Simulation summary

Q: What does r²SCAN give for C segregated at the Σ9 (221)[1-10] symmetric tilt grain boundary in fcc Rh (solute coverage of one atom per 0.87 nm²) (remark: this method missed its lab check)?
A: The ΔE_seg for the lowest-energy segregation site, bulk Rh interstitial reference (negative = attractive) is -0.65 eV.

Task: estimate the PBEsol result for O at the Rh(111)/TiN(111) coincidence interface with N-terminated TiN (one impurity atom per 1.00 nm², near-coincidence match of 16:13 surface cells, in-plane rotation 13.9°, misfit accommodated by straining TiN -0.4% and -0.4%) (remark: not checked against measurements; an idealized interface, with no sites tried inside the TiN).
Answer: ΔE_seg for the lowest-energy segregation site, bulk Rh interstitial reference (negative = attractive) -1.27 eV